Calculated properties

Task: estimate the HSE06 hybrid DFT result for near-interface N_O plus H in an a-Al2O3/a-InGaZn4O7 stack (at a depth of 6.4 Å in amorphous InGaZn4O7 from interface 1) (remark: one site in one model; a nearby site is lower; a lower state of another sort isn't counted; includes a wider rearrangement of the stack; an unsure charge correction; not checked against measurements).
Answer: E_bind (> 0 if bound) relative to interstitial H 6.9 Å into amorphous InGaZn4O7, E_F at VBM (a-InGaZn4O7) -0.54 eV